{"formula": "Mn2As3O6Br", "sg": "P2/c", "xc": "r2SCAN+U+rVV10", "modulus of rigidity [GPa]": 16, "elastic modulus (E) [GPa]": 41}
{"formula": "Fe4Co8Ga3Ge", "sg": "R-3m", "xc": "DFT (r2SCAN)", "cell volume per atom [Å^3/atom]": 11.4}